gaseous NiBr⁻ (triplet, anion of: nickel monobromide) was studied in r2SCAN-D4//ωB97X-D3(BJ) (remark: the singlet is spin-contaminated, so the true gap is probably about twice this; a ground state's spin is unsure), where its triplet-to-singlet electronic energy change equals 0.28 eV.
Within ωB97M-V//ωB97X-D3(BJ), gaseous AsS⁻ (triplet, anion of: arsenic monosulfide) (remark: the singlet is spin-contaminated, so the true gap is probably about twice this) is found to have a triplet-to-singlet electronic energy change of 0.22 eV.
gaseous RuBr3⁺ (triplet, cation of: ruthenium tribromide) was studied in B2GP-PLYP-D3(BJ)//ωB97X-D3(BJ) (remark: the singlet is spin-contaminated, so the true gap is probably about twice this; a ground state's spin is unsure), where its triplet-to-singlet electronic energy change equals 0.22 eV.
Within r2SCAN-D4//ωB97X-D3(BJ), gaseous TaH4⁻ (triplet, anion of: tantalum tetrahydride) (remark: the singlet is spin-contaminated, so the true gap is probably about twice this) is found to have a triplet-to-singlet electronic energy change of 0.39 eV.
gaseous RhCl(OH)⁺ (triplet, cation of: chloro(hydroxo)rhodium) was studied in ωB97M-V//ωB97X-D3(BJ) (remark: the singlet is spin-contaminated, so the true gap may differ much), where its triplet-to-singlet electronic energy change equals 0.17 eV.
Within B2GP-PLYP-D3(BJ)//ωB97X-D3(BJ), gaseous WO(OH)⁻ (triplet, anion of: hydroxooxotungsten) (remark: the singlet is spin-contaminated, so the true gap is probably about twice this; a ground state's spin is unsure) is found to have a triplet-to-singlet electronic energy change of 0.27 eV.
gaseous MoCl3Br (name: bromotrichloromolybdenum) was studied in B2GP-PLYP-D3(BJ)//ωB97X-D3(BJ) (remark: the singlet is spin-contaminated, so the true gap is probably about twice this), where its triplet-to-singlet electronic energy change equals 0.35 eV.
Within r2SCAN-D4//ωB97X-D3(BJ), gaseous MoCl2(NMe2)⁺ (triplet, cation of: dichloro(dimethylamido)molybdenum) (remark: the singlet is spin-contaminated, so the true gap is probably about twice this) is found to have a triplet-to-singlet electronic energy change of 0.24 eV.
gaseous Ru(O2CH)⁺ (triplet, cation of: (formato)ruthenium) was studied in PBE0-D3(BJ)//ωB97X-D3(BJ) (remark: the singlet is spin-contaminated, so the true gap is probably about twice this), where its triplet-to-singlet electronic energy change equals 0.38 eV.
Within B2GP-PLYP-D3(BJ)//ωB97X-D3(BJ), gaseous TaF(OH)⁻ (triplet, anion of: fluoro(hydroxo)tantalum) (remark: the singlet is spin-contaminated, so the true gap is probably about twice this; a ground state's spin is unsure) is found to have a triplet-to-singlet electronic energy change of 0.20 eV.
Within ωB97M-V//ωB97X-D3(BJ), gaseous Ge(OEt)⁻ (triplet, anion of: ethoxogermanium) (remark: the singlet is spin-contaminated, so the true gap is probably about twice this) is found to have a triplet-to-singlet electronic energy change of 0.18 eV.
Within r2SCAN-D4//ωB97X-D3(BJ), gaseous Nb(O)H (name: hydridooxoniobium) (remark: the singlet is spin-contaminated, so the true gap is probably about twice this) is found to have a triplet-to-singlet electronic energy change of 0.22 eV.
gaseous HfMe⁻ (triplet, anion of: methylhafnium) was studied in PBE0-D3(BJ)//ωB97X-D3(BJ) (remark: the singlet is spin-contaminated, so the true gap is probably about twice this; more diffuse functions might bind the anion more; the ion is at best metastable), where its triplet-to-singlet electronic energy change equals 0.15 eV.
gaseous Mo(MeCp)⁺ (triplet, cation of: (methylcyclopentadienyl)molybdenum) was studied in ωB97M-V//ωB97X-D3(BJ) (remark: the singlet is spin-contaminated, so the true gap is probably about twice this), where its triplet-to-singlet electronic energy change equals 0.25 eV.
Within r2SCAN-D4//ωB97X-D3(BJ), gaseous SiH3OO⁺ (triplet, cation of: silylperoxyl radical) (remark: the singlet is spin-contaminated, so the true gap is probably about twice this; the ion is at best metastable) is found to have a triplet-to-singlet electronic energy change of 0.45 eV.
Within r2SCAN-D4//ωB97X-D3(BJ), gaseous ZrF⁻ (triplet, anion of: zirconium monofluoride) (remark: the singlet is spin-contaminated, so the true gap is probably about twice this) is found to have a triplet-to-singlet electronic energy change of 0.14 eV.